| compound | space group | case | functional | density of states N(E) averaged over approximately EF ± 0.2 eV [states/eV per atom] | strain energy [meV atom⁻¹] | mean biaxial stress (tension positive) [GPa] |
|---|---|---|---|---|---|---|
| Ta3B2 | P4/mbm | -3% biaxial strain in the (110) plane | r²SCAN | 0.248 | 41.48 | -18.45 |